{"compound": "gaseous WO2(NEt2)2⁺", "system": "doublet, cation of: bis(diethylamido)dioxotungsten", "method": "ωB97X-D3(BJ)", "highest Hirshfeld spin population among the oxygen atoms": 0.03, "lowest Hirshfeld spin population on one diethylamido ligand": 0.13, "highest Hirshfeld spin population on one diethylamido ligand": 0.89}